Relaxed structures from a DFT study of Cu substituting for Al at the coincidence interface of Al3Sc(111) with N-terminated wurtzite AlN(000-1)

They can include metastable forms and reference structures, such as a clean host or a free molecule. Learned potentials proposed many of the starting structures, and made any amorphous part.

A slab (Al132CuN52Sc27, net moment 6.4 μB), relaxed in r2SCAN with the first 42 atoms held:
212
Lattice="11.5584 0 0 -5.7792 10.0099 0 0 0 37.7" pbc="T T F"
N 8.093 0.797 13.529
N -0.288 1.554 13.53
Al 9.463 2.091 13.466
N 9.018 3.924 13.533
N 5.02 0.044 13.587
N 2.839 2.342 13.647
N 5.932 3.157 13.574
N 0.586 4.606 13.583
N 3.678 5.422 13.57
N 6.767 6.238 13.65
N -1.651 6.96 13.588
N 1.432 7.695 13.643
N 4.521 8.515 13.576
N -3.883 9.276 13.588
Al 3.24 0.523 14.183
Al 6.345 1.363 14.18
Al 1.031 2.829 14.208
Al 4.173 3.673 14.19
Al 7.252 4.425 14.202
Al -1.172 5.153 14.186
Al 1.919 5.875 14.188
Al 4.947 6.727 14.184
Al -3.413 7.491 14.183
Al -0.34 8.261 14.179
Al 2.761 9.023 14.195
Al 5.872 9.765 14.184
Al -2.12 7.066 16.731
Al -3.563 9.593 16.725
Al -0.656 9.577 16.728
Al 6.552 2.018 16.8
Al 0.74 2.106 16.828
Sc 3.612 2.074 16.824
Al 5.075 4.538 16.765
Al 7.989 4.525 16.83
Al -0.712 4.599 16.801
Al 2.209 4.629 16.763
Sc 6.587 7.032 16.822
Sc 0.801 7.121 16.827
Al 3.72 7.064 16.758
Al 2.271 9.589 16.826
Al 5.16 9.605 16.795
Sc 9.444 2.069 16.915
N 3.24 0.551 6.542
N 4.124 3.631 6.534
N 1.892 5.927 6.54
N 5.008 6.716 6.501
N -3.433 7.481 6.542
N -0.328 8.248 6.52
N 6.351 1.312 6.553
N 0.998 2.846 6.591
N 7.237 4.399 6.554
N -1.214 5.17 6.566
N 2.786 9.017 6.56
N 5.895 9.795 6.617
Al 5.07 0.016 6.836
N 9.461 2.089 6.815
Al 0.519 4.604 6.85
Al -1.601 6.952 6.843
Al 4.616 8.488 6.845
Al 8.087 0.833 6.874
Al -0.296 1.562 6.861
Al 2.733 2.362 6.864
Al 5.918 3.053 6.858
Al 9.06 3.909 6.875
Al 3.72 5.473 6.853
Al 6.728 6.217 6.851
Al 1.393 7.744 6.859
Al -3.929 9.295 6.878
N 4.982 0.037 8.81
Al 9.452 2.083 8.834
N 2.843 2.329 8.799
N 5.895 3.166 8.798
N 0.59 4.684 8.816
N 3.657 5.402 8.8
N 6.806 6.215 8.793
N -1.682 6.985 8.814
N 1.465 7.715 8.797
N 4.523 8.494 8.816
N -3.842 9.263 8.815
N 8.104 0.757 8.889
N 8.976 3.917 8.889
N -0.308 1.581 8.967
Al 6.318 1.326 9.183
Al 1.042 2.875 9.185
Al -1.202 5.192 9.195
Al 5 6.709 9.204
Al -0.334 8.254 9.205
Al 5.893 9.766 9.172
Al 3.244 0.541 9.296
Al 4.126 3.63 9.288
Al 7.218 4.434 9.29
Al 1.899 5.936 9.291
Al -3.424 7.479 9.295
Al 2.779 8.988 9.296
N 6.309 1.343 11.149
N 3.227 0.55 11.217
N 1.07 2.87 11.162
N 4.128 3.632 11.204
N 7.208 4.443 11.202
N -1.182 5.19 11.159
N 1.904 5.94 11.21
N 5.007 6.704 11.169
N -3.436 7.474 11.218
N -0.317 8.253 11.18
N 2.762 8.981 11.21
N 5.908 9.738 11.151
Al 8.073 0.78 11.544
Al -0.274 1.557 11.458
N 9.448 2.096 11.456
Al 5.015 0.04 11.64
Al 9.009 3.947 11.551
Al 0.578 4.636 11.643
Al -1.644 6.965 11.643
Al 4.556 8.501 11.639
Al 2.809 2.349 11.678
Al 5.908 3.131 11.656
Al 3.682 5.429 11.652
Al 6.768 6.224 11.681
Al 1.436 7.714 11.678
Al -3.891 9.273 11.656
Sc 0.805 0.428 19.223
Al 3.675 0.388 19.168
Sc 6.567 0.367 19.22
Al 9.471 0.384 19.202
Al -0.662 2.932 19.205
Al 2.207 2.933 19.171
Al 5.119 2.895 19.151
Al 7.974 2.897 19.204
Sc -2.148 5.419 19.225
Al 0.766 5.408 19.151
Sc 3.67 5.41 19.224
Al 6.543 5.382 19.172
Al -3.547 7.926 19.17
Al -0.683 7.912 19.168
Al 2.255 7.909 19.17
Al 5.122 7.923 19.151
Al 5.112 1.231 21.549
Sc 3.677 8.739 21.55
Al -0.656 1.24 21.566
Al 2.223 1.242 21.558
Al 8.004 1.232 21.564
Al -2.115 3.748 21.57
Al 3.665 3.743 21.556
Sc 6.547 3.734 21.555
Sc 0.781 3.752 21.55
Al -3.56 6.241 21.564
Al -0.671 6.244 21.556
Al 2.232 6.242 21.557
Al 5.117 6.241 21.562
Al -4.995 8.749 21.56
Sc -2.108 8.744 21.55
Al 0.784 8.739 21.553
Al 0.777 2.07 23.921
Sc 3.669 2.071 23.914
Al 6.564 2.078 23.927
Sc 9.45 2.074 23.934
Al -0.664 4.571 23.932
Al 2.23 4.576 23.921
Al 5.112 4.577 23.922
Al 8.006 4.573 23.927
Al -2.111 7.071 23.918
Sc 0.784 7.077 23.917
Al 3.679 7.069 23.915
Sc 6.563 7.074 23.941
Al -3.562 9.579 23.91
Al -0.66 9.582 23.911
Al 2.231 9.582 23.922
Al 5.12 9.583 23.92
Sc 6.572 0.414 26.249
Sc 0.78 0.395 26.285
Al 3.665 0.386 26.257
Al 9.463 0.417 26.31
Al -0.681 2.894 26.317
Al 2.227 2.893 26.281
Al 5.125 2.923 26.274
Al 7.999 2.918 26.325
Sc -2.101 5.405 26.291
Al 0.784 5.419 26.279
Sc 3.673 5.414 26.292
Al 6.57 5.38 26.305
Al -3.543 7.907 26.308
Al -0.672 7.917 26.259
Al 2.242 7.92 26.265
Al 5.116 7.919 26.297
Al 5.009 1.294 28.485
Al 0.789 8.671 28.498
Sc 0.792 3.745 28.603
Al 3.661 3.724 28.643
Al -0.647 6.257 28.643
Al 2.2 1.218 28.693
Al 8.128 1.334 28.692
Al -3.544 6.208 28.669
Al 2.248 6.249 28.694
Al 5.135 6.249 28.658
Al -4.977 8.74 28.676
Sc -2.054 8.761 28.677
Sc 3.659 8.757 28.654
Al -0.659 1.234 28.791
Al -2.087 3.739 28.804
Sc 6.533 3.718 28.754
Al 6.372 0.352 30.536
Cu 4.638 4.788 30.656
Sc 3.818 2.041 30.952
Al -0.476 4.671 31.025
Al -2.158 6.801 30.959
Al 3.675 7.037 31.043
Sc 6.558 6.962 31.007
Sc 0.768 7.276 30.953
Al 5.27 9.558 30.988
Al 0.855 2.034 31.06
Al -3.624 9.562 31.065
Al 2.216 4.599 31.19

A slab (Al132CuN52Sc27, net moment 6.4 μB), relaxed in r2SCAN with the first 42 atoms held:
212
Lattice="11.5584 0 0 -5.7792 10.0099 0 0 0 37.7" pbc="T T F"
N 8.093 0.797 13.529
N -0.288 1.554 13.53
Al 9.463 2.091 13.466
N 9.018 3.924 13.533
N 5.02 0.044 13.587
N 2.839 2.342 13.647
N 5.932 3.157 13.574
N 0.586 4.606 13.583
N 3.678 5.422 13.57
N 6.767 6.238 13.65
N -1.651 6.96 13.588
N 1.432 7.695 13.643
N 4.521 8.515 13.576
N -3.883 9.276 13.588
Al 3.24 0.523 14.183
Al 6.345 1.363 14.18
Al 1.031 2.829 14.208
Al 4.173 3.673 14.19
Al 7.252 4.425 14.202
Al -1.172 5.153 14.186
Al 1.919 5.875 14.188
Al 4.947 6.727 14.184
Al -3.413 7.491 14.183
Al -0.34 8.261 14.179
Al 2.761 9.023 14.195
Al 5.872 9.765 14.184
Al -2.12 7.066 16.731
Al -3.563 9.593 16.725
Al -0.656 9.577 16.728
Al 6.552 2.018 16.8
Al 0.74 2.106 16.828
Sc 3.612 2.074 16.824
Al 5.075 4.538 16.765
Al 7.989 4.525 16.83
Al -0.712 4.599 16.801
Al 2.209 4.629 16.763
Sc 6.587 7.032 16.822
Sc 0.801 7.121 16.827
Al 3.72 7.064 16.758
Al 2.271 9.589 16.826
Al 5.16 9.605 16.795
Sc 9.444 2.069 16.915
N 3.24 0.551 6.542
N 4.124 3.631 6.534
N 1.892 5.927 6.54
N 5.008 6.716 6.501
N -3.433 7.481 6.542
N -0.328 8.249 6.52
N 6.351 1.312 6.553
N 0.998 2.846 6.587
N 7.237 4.399 6.554
N -1.214 5.17 6.565
N 2.786 9.017 6.559
N 5.895 9.795 6.612
Al 5.07 0.016 6.835
N 9.461 2.09 6.813
Al 0.519 4.604 6.849
Al -1.601 6.952 6.842
Al 4.616 8.488 6.844
Al 8.087 0.833 6.873
Al -0.296 1.562 6.858
Al 2.733 2.363 6.863
Al 5.918 3.054 6.857
Al 9.06 3.91 6.874
Al 3.721 5.473 6.853
Al 6.728 6.217 6.851
Al 1.394 7.744 6.859
Al -3.929 9.295 6.877
N 4.981 0.037 8.81
Al 9.453 2.083 8.831
N 2.842 2.329 8.798
N 5.895 3.166 8.797
N 0.591 4.684 8.815
N 3.657 5.402 8.799
N 6.806 6.215 8.793
N -1.682 6.985 8.814
N 1.465 7.715 8.797
N 4.523 8.494 8.816
N -3.843 9.263 8.815
N 8.104 0.757 8.888
N 8.976 3.917 8.888
N -0.307 1.581 8.963
Al 6.319 1.326 9.183
Al 1.042 2.874 9.186
Al -1.202 5.192 9.194
Al 5 6.709 9.203
Al -0.334 8.254 9.205
Al 5.893 9.767 9.174
Al 3.244 0.542 9.295
Al 4.125 3.63 9.287
Al 7.219 4.434 9.29
Al 1.899 5.936 9.291
Al -3.424 7.479 9.295
Al 2.779 8.988 9.295
N 6.309 1.343 11.149
N 3.227 0.55 11.217
N 1.07 2.87 11.162
N 4.128 3.632 11.203
N 7.208 4.443 11.202
N -1.182 5.19 11.159
N 1.904 5.939 11.209
N 5.007 6.704 11.169
N -3.436 7.475 11.218
N -0.317 8.253 11.18
N 2.762 8.981 11.209
N 5.908 9.739 11.151
Al 8.073 0.78 11.544
Al -0.273 1.557 11.463
N 9.449 2.096 11.456
Al 5.014 0.041 11.64
Al 9.009 3.947 11.551
Al 0.578 4.636 11.643
Al -1.644 6.965 11.643
Al 4.556 8.501 11.639
Al 2.809 2.349 11.678
Al 5.908 3.131 11.656
Al 3.682 5.429 11.652
Al 6.768 6.224 11.681
Al 1.436 7.714 11.678
Al -3.891 9.273 11.657
Al 0.765 5.407 19.149
Sc 0.805 0.429 19.222
Al 3.675 0.387 19.167
Sc 6.567 0.367 19.22
Al 9.471 0.383 19.201
Al -0.662 2.932 19.205
Al 2.205 2.933 19.169
Al 5.119 2.894 19.151
Al 7.974 2.897 19.204
Sc -2.148 5.418 19.224
Sc 3.669 5.409 19.223
Al 6.543 5.382 19.172
Al -3.549 7.924 19.171
Al -0.684 7.912 19.167
Al 2.255 7.909 19.169
Al 5.122 7.923 19.151
Sc 0.78 3.752 21.549
Sc -2.11 8.743 21.549
Al -0.655 1.238 21.569
Al 2.225 1.241 21.558
Al 5.112 1.231 21.55
Al 8.004 1.233 21.567
Al -2.116 3.748 21.572
Al 3.665 3.744 21.556
Sc 6.547 3.735 21.555
Al -3.561 6.24 21.563
Al -0.672 6.244 21.554
Al 2.232 6.241 21.555
Al 5.117 6.239 21.56
Al -4.994 8.748 21.56
Al 0.783 8.74 21.554
Sc 3.678 8.739 21.552
Al 0.778 2.071 23.92
Sc 3.669 2.072 23.914
Al 6.562 2.082 23.927
Sc 9.45 2.073 23.937
Al -0.665 4.57 23.93
Al 2.228 4.575 23.917
Al 5.113 4.576 23.922
Al 8 4.57 23.937
Al -2.112 7.072 23.922
Sc 0.783 7.075 23.909
Al 3.678 7.071 23.916
Sc 6.561 7.073 23.937
Al -3.556 9.576 23.917
Al -0.664 9.58 23.909
Al 2.231 9.581 23.92
Al 5.117 9.58 23.926
Sc 6.566 0.417 26.25
Sc 0.78 0.396 26.282
Al 3.668 0.384 26.259
Al 9.454 0.425 26.329
Al -0.677 2.897 26.313
Al 2.232 2.895 26.286
Al 5.127 2.931 26.276
Al 8.002 2.908 26.34
Sc -2.107 5.401 26.291
Al 0.785 5.415 26.276
Sc 3.674 5.412 26.291
Al 6.567 5.389 26.314
Al -3.544 7.907 26.314
Al -0.675 7.92 26.259
Al 2.246 7.916 26.259
Al 5.124 7.91 26.305
Al 5.031 1.316 28.491
Al 0.809 8.669 28.48
Sc 0.791 3.741 28.597
Al -0.645 6.251 28.637
Al 2.196 1.216 28.685
Al 3.662 3.787 28.703
Al -3.54 6.214 28.678
Al 2.245 6.238 28.678
Al 5.107 6.224 28.691
Al -4.972 8.75 28.669
Sc 3.659 8.741 28.658
Sc -2.048 8.775 28.717
Al -0.677 1.236 28.787
Al 8.072 1.296 28.781
Al -2.089 3.72 28.801
Sc 6.534 3.725 28.774
Cu 6.316 0.281 30.168
Sc 3.832 1.98 30.943
Sc 0.778 7.297 30.932
Al 0.852 2.045 31.045
Al -0.459 4.673 31.024
Al -2.127 6.798 30.96
Al 3.692 7.013 31.027
Sc 6.574 7.003 31.006
Al 5.247 9.575 30.971
Al 2.235 4.595 31.136
Al 4.916 4.643 31.133
Al -3.656 9.601 31.1

A slab (Al132CuN52Sc27, net moment 6.4 μB), relaxed in r2SCAN with the first 42 atoms held:
212
Lattice="11.5584 0 0 -5.7792 10.0099 0 0 0 37.7" pbc="T T F"
N 8.093 0.797 13.529
N -0.288 1.554 13.53
Al 9.463 2.091 13.466
N 9.018 3.924 13.533
N 5.02 0.044 13.587
N 2.839 2.342 13.647
N 5.932 3.157 13.574
N 0.586 4.606 13.583
N 3.678 5.422 13.57
N 6.767 6.238 13.65
N -1.651 6.96 13.588
N 1.432 7.695 13.643
N 4.521 8.515 13.576
N -3.883 9.276 13.588
Al 3.24 0.523 14.183
Al 6.345 1.363 14.18
Al 1.031 2.829 14.208
Al 4.173 3.673 14.19
Al 7.252 4.425 14.202
Al -1.172 5.153 14.186
Al 1.919 5.875 14.188
Al 4.947 6.727 14.184
Al -3.413 7.491 14.183
Al -0.34 8.261 14.179
Al 2.761 9.023 14.195
Al 5.872 9.765 14.184
Al -2.12 7.066 16.731
Al -3.563 9.593 16.725
Al -0.656 9.577 16.728
Al 6.552 2.018 16.8
Al 0.74 2.106 16.828
Sc 3.612 2.074 16.824
Al 5.075 4.538 16.765
Al 7.989 4.525 16.83
Al -0.712 4.599 16.801
Al 2.209 4.629 16.763
Sc 6.587 7.032 16.822
Sc 0.801 7.121 16.827
Al 3.72 7.064 16.758
Al 2.271 9.589 16.826
Al 5.16 9.605 16.795
Sc 9.444 2.069 16.915
N 3.24 0.551 6.542
N 4.124 3.631 6.534
N 1.892 5.927 6.54
N 5.008 6.716 6.501
N -3.433 7.481 6.542
N -0.328 8.248 6.52
N 6.351 1.312 6.553
N 0.997 2.846 6.592
N 7.237 4.399 6.554
N -1.214 5.17 6.565
N 2.786 9.017 6.56
N 5.895 9.795 6.618
Al 5.07 0.016 6.836
N 9.461 2.089 6.815
Al 0.518 4.604 6.85
Al -1.601 6.952 6.843
Al 4.616 8.488 6.845
Al 8.087 0.833 6.874
Al -0.296 1.562 6.86
Al 2.733 2.362 6.864
Al 5.918 3.053 6.857
Al 9.06 3.909 6.875
Al 3.721 5.473 6.853
Al 6.728 6.217 6.851
Al 1.393 7.744 6.859
Al -3.929 9.295 6.878
N 4.981 0.037 8.81
Al 9.452 2.083 8.834
N 2.843 2.329 8.799
N 5.895 3.166 8.798
N 0.59 4.685 8.816
N 3.657 5.402 8.8
N 6.806 6.215 8.793
N -1.682 6.985 8.814
N 1.465 7.715 8.797
N 4.523 8.493 8.816
N -3.842 9.263 8.815
N 8.104 0.757 8.889
N 8.976 3.917 8.889
N -0.308 1.581 8.968
Al 6.318 1.326 9.183
Al 1.042 2.875 9.184
Al -1.202 5.192 9.195
Al 5 6.709 9.204
Al -0.334 8.254 9.206
Al 5.893 9.766 9.171
Al 3.244 0.541 9.296
Al 4.126 3.63 9.287
Al 7.218 4.434 9.29
Al 1.899 5.936 9.292
Al -3.424 7.479 9.296
Al 2.779 8.988 9.296
N 6.309 1.343 11.149
N 3.227 0.55 11.218
N 1.07 2.87 11.162
N 4.128 3.632 11.204
N 7.208 4.443 11.202
N -1.182 5.19 11.159
N 1.904 5.94 11.21
N 5.007 6.704 11.169
N -3.436 7.474 11.219
N -0.318 8.253 11.18
N 2.762 8.981 11.21
N 5.908 9.738 11.15
Al 8.073 0.78 11.544
Al -0.274 1.557 11.456
N 9.448 2.096 11.456
Al 5.014 0.041 11.64
Al 9.009 3.948 11.551
Al 0.578 4.636 11.643
Al -1.644 6.965 11.643
Al 4.556 8.501 11.639
Al 2.809 2.349 11.678
Al 5.908 3.131 11.656
Al 3.682 5.429 11.652
Al 6.768 6.224 11.681
Al 1.436 7.714 11.678
Al -3.892 9.273 11.657
Sc 0.806 0.428 19.223
Al 3.676 0.388 19.169
Sc 6.568 0.367 19.219
Al 9.472 0.384 19.202
Al -0.662 2.932 19.205
Al 2.207 2.934 19.171
Al 5.119 2.895 19.151
Al 7.976 2.897 19.204
Sc -2.148 5.419 19.224
Al 0.766 5.408 19.151
Sc 3.67 5.41 19.224
Al 6.544 5.382 19.172
Al -3.547 7.926 19.171
Al -0.684 7.912 19.168
Al 2.255 7.908 19.17
Al 5.121 7.923 19.151
Al 5.113 1.232 21.549
Al -0.653 1.238 21.568
Al 2.224 1.242 21.558
Al 8.005 1.233 21.564
Al -2.115 3.749 21.569
Al 3.667 3.745 21.557
Sc 6.548 3.733 21.556
Sc 0.782 3.752 21.551
Al -3.561 6.241 21.565
Al -0.671 6.245 21.554
Al 2.234 6.242 21.557
Al 5.117 6.24 21.564
Al -4.994 8.748 21.561
Sc -2.107 8.745 21.552
Al 0.785 8.739 21.552
Sc 3.677 8.74 21.551
Al 0.779 2.069 23.92
Sc 3.671 2.073 23.915
Al 6.565 2.082 23.932
Sc 9.452 2.074 23.931
Al -0.665 4.572 23.93
Al 2.232 4.578 23.919
Al 5.113 4.577 23.921
Al 8.003 4.573 23.929
Al -2.112 7.072 23.919
Sc 0.784 7.077 23.913
Al 3.679 7.07 23.914
Sc 6.562 7.073 23.947
Al -3.559 9.577 23.912
Al -0.658 9.584 23.913
Al 2.232 9.582 23.924
Al 5.121 9.58 23.92
Sc 0.783 0.395 26.285
Al 3.668 0.38 26.257
Sc 6.573 0.422 26.253
Al 9.465 0.415 26.308
Al -0.688 2.89 26.313
Al 2.244 2.886 26.281
Al 5.131 2.933 26.274
Al 8.005 2.922 26.321
Sc -2.102 5.406 26.285
Al 0.788 5.427 26.277
Sc 3.671 5.412 26.299
Al 6.57 5.379 26.315
Al -3.538 7.907 26.317
Al -0.674 7.919 26.26
Al 2.246 7.917 26.261
Al 5.118 7.913 26.308
Al 4.997 1.318 28.473
Al 0.796 8.65 28.465
Sc 0.807 3.727 28.571
Al -0.634 6.255 28.627
Al 2.21 1.209 28.679
Al 8.171 1.352 28.671
Al 3.669 3.771 28.717
Al -3.548 6.213 28.665
Al 2.233 6.241 28.708
Al 5.111 6.219 28.697
Al -4.973 8.742 28.683
Sc 3.658 8.746 28.667
Sc -2.047 8.764 28.729
Al -0.649 1.232 28.795
Sc 6.548 3.712 28.784
Al -2.058 3.769 28.824
Al 6.421 0.363 30.467
Cu 2.27 4.636 30.799
Al -2.111 6.675 30.948
Sc 3.862 1.956 30.96
Al 0.894 2.06 30.993
Al -0.273 4.699 30.989
Al 3.645 6.971 31.022
Sc 6.581 6.989 31.017
Sc 0.76 7.374 30.96
Al 5.248 9.567 30.98
Al 4.84 4.641 31.07
Al -3.668 9.613 31.105

A slab (Al132CuN52Sc27, net moment 6.4 μB), relaxed in r2SCAN with the first 42 atoms held:
212
Lattice="11.5584 0 0 -5.7792 10.0099 0 0 0 37.7" pbc="T T F"
N 8.093 0.797 13.529
N -0.288 1.554 13.53
Al 9.463 2.091 13.466
N 9.018 3.924 13.533
N 5.02 0.044 13.587
N 2.839 2.342 13.647
N 5.932 3.157 13.574
N 0.586 4.606 13.583
N 3.678 5.422 13.57
N 6.767 6.238 13.65
N -1.651 6.96 13.588
N 1.432 7.695 13.643
N 4.521 8.515 13.576
N -3.883 9.276 13.588
Al 3.24 0.523 14.183
Al 6.345 1.363 14.18
Al 1.031 2.829 14.208
Al 4.173 3.673 14.19
Al 7.252 4.425 14.202
Al -1.172 5.153 14.186
Al 1.919 5.875 14.188
Al 4.947 6.727 14.184
Al -3.413 7.491 14.183
Al -0.34 8.261 14.179
Al 2.761 9.023 14.195
Al 5.872 9.765 14.184
Al -2.12 7.066 16.731
Al -3.563 9.593 16.725
Al -0.656 9.577 16.728
Al 6.552 2.018 16.8
Al 0.74 2.106 16.828
Sc 3.612 2.074 16.824
Al 5.075 4.538 16.765
Al 7.989 4.525 16.83
Al -0.712 4.599 16.801
Al 2.209 4.629 16.763
Sc 6.587 7.032 16.822
Sc 0.801 7.121 16.827
Al 3.72 7.064 16.758
Al 2.271 9.589 16.826
Al 5.16 9.605 16.795
Sc 9.444 2.069 16.915
N 3.24 0.551 6.542
N 4.124 3.631 6.534
N 1.892 5.927 6.54
N 5.008 6.716 6.501
N -3.433 7.481 6.543
N -0.328 8.248 6.52
N 6.351 1.312 6.553
N 0.997 2.846 6.591
N 7.237 4.399 6.554
N -1.214 5.17 6.566
N 2.786 9.017 6.56
N 5.895 9.795 6.616
Al 5.069 0.016 6.836
N 9.461 2.09 6.814
Al 0.518 4.604 6.85
Al -1.601 6.952 6.843
Al 4.616 8.488 6.845
Al 8.087 0.833 6.874
Al -0.296 1.562 6.86
Al 2.733 2.363 6.863
Al 5.918 3.053 6.858
Al 9.06 3.909 6.875
Al 3.72 5.473 6.853
Al 6.728 6.217 6.851
Al 1.393 7.744 6.859
Al -3.929 9.295 6.878
N 4.981 0.037 8.81
Al 9.452 2.083 8.833
N 2.843 2.329 8.798
N 5.895 3.166 8.798
N 0.59 4.684 8.816
N 3.657 5.402 8.8
N 6.806 6.215 8.793
N -1.682 6.985 8.815
N 1.465 7.715 8.797
N 4.523 8.494 8.816
N -3.842 9.263 8.815
N 8.104 0.757 8.889
N 8.976 3.917 8.889
N -0.308 1.581 8.966
Al 6.318 1.326 9.183
Al 1.042 2.874 9.185
Al -1.202 5.192 9.195
Al 5 6.709 9.203
Al -0.334 8.254 9.206
Al 5.893 9.766 9.172
Al 3.244 0.541 9.296
Al 4.125 3.63 9.287
Al 7.218 4.434 9.29
Al 1.899 5.936 9.291
Al -3.424 7.479 9.295
Al 2.779 8.988 9.296
N 6.309 1.343 11.149
N 3.227 0.55 11.217
N 1.07 2.87 11.162
N 4.128 3.632 11.203
N 7.208 4.443 11.202
N -1.182 5.19 11.159
N 1.904 5.94 11.21
N 5.007 6.704 11.169
N -3.436 7.475 11.218
N -0.318 8.253 11.18
N 2.762 8.981 11.21
N 5.908 9.738 11.151
Al 8.073 0.78 11.544
Al -0.274 1.557 11.459
N 9.448 2.096 11.456
Al 5.014 0.041 11.64
Al 9.009 3.947 11.551
Al 0.578 4.636 11.643
Al -1.644 6.965 11.643
Al 4.556 8.501 11.639
Al 2.809 2.349 11.678
Al 5.908 3.131 11.657
Al 3.682 5.429 11.652
Al 6.768 6.224 11.681
Al 1.436 7.714 11.678
Al -3.891 9.273 11.656
Sc 0.806 0.429 19.222
Al 3.675 0.387 19.17
Sc 6.567 0.367 19.218
Al 9.471 0.385 19.202
Al -0.662 2.931 19.205
Al 2.207 2.933 19.172
Al 5.119 2.895 19.154
Al 7.974 2.896 19.205
Sc -2.148 5.418 19.224
Al 0.767 5.409 19.151
Sc 3.67 5.409 19.222
Al 6.543 5.382 19.174
Al -3.548 7.925 19.172
Al -0.684 7.912 19.168
Al 2.255 7.909 19.169
Al 5.121 7.923 19.15
Sc 0.779 3.753 21.549
Al 0.783 8.741 21.549
Sc 3.676 8.74 21.549
Al -0.653 1.237 21.568
Al 2.226 1.24 21.561
Al 5.113 1.233 21.554
Al 8.004 1.232 21.564
Al -2.116 3.746 21.57
Al 3.668 3.742 21.557
Sc 6.55 3.734 21.563
Al -3.562 6.242 21.564
Al -0.671 6.245 21.551
Al 2.235 6.24 21.551
Al 5.117 6.239 21.559
Al -4.993 8.749 21.559
Sc -2.107 8.742 21.56
Al 0.781 2.064 23.914
Sc 3.676 2.07 23.93
Al 6.562 2.08 23.936
Sc 9.446 2.073 23.936
Al -0.671 4.574 23.928
Al 2.238 4.575 23.904
Al 5.119 4.579 23.924
Al 8 4.576 23.948
Al -2.116 7.07 23.933
Sc 0.782 7.078 23.9
Al 3.678 7.069 23.905
Sc 6.56 7.076 23.936
Al -3.554 9.573 23.921
Al -0.664 9.583 23.919
Al 2.226 9.584 23.922
Al 5.119 9.582 23.914
Al 0.805 5.397 26.234
Sc 0.777 0.401 26.271
Al 3.663 0.366 26.296
Sc 6.568 0.416 26.253
Al 9.454 0.424 26.312
Al -0.671 2.889 26.304
Al 2.25 2.886 26.286
Al 5.148 2.937 26.308
Sc -2.105 5.396 26.288
Sc 3.672 5.409 26.271
Al -3.545 7.895 26.345
Al -0.688 7.921 26.26
Al 2.228 7.907 26.26
Al 5.113 7.915 26.287
Al 8.001 2.922 26.352
Al 6.576 5.403 26.352
Al 5.028 1.293 28.519
Al -0.52 6.265 28.469
Cu 7.739 6.376 28.451
Al 0.796 8.646 28.496
Sc 0.834 3.736 28.57
Al -4.972 8.727 28.648
Sc 3.653 8.749 28.626
Al 2.198 1.194 28.696
Al 8.104 1.301 28.706
Al -2.044 3.649 28.74
Al 3.7 3.779 28.693
Al 2.271 6.234 28.663
Al 5.118 6.237 28.668
Al -0.652 1.226 28.773
Sc -2.059 8.7 28.828
Sc 6.593 3.762 28.854
Al -2.305 5.878 30.335
Al 6.366 0.26 30.556
Sc 0.64 7.088 30.886
Al 5.204 9.535 30.922
Sc 3.811 1.998 30.967
Al 3.665 7.049 31.002
Sc 6.6 7.017 30.963
Al 0.813 2.016 31.074
Al 2.248 4.598 31.101
Al 4.919 4.688 31.118
Al -3.728 9.66 31.116
Al -0.399 4.34 31.223
